DFT results

We ran RPBE on rescaled r2SCAN geometries on a free-standing 1.79 nm thick (100) film of Cu (Fm-3m) (10 atomic layers) (remark: not checked against measurements) and found that its excess energy with respect to bulk at 0 K is 0.102 eV per atom and its energy relative to bulk, normalised to the nominal surface area (T = 0 K) is 1.22 J m-2.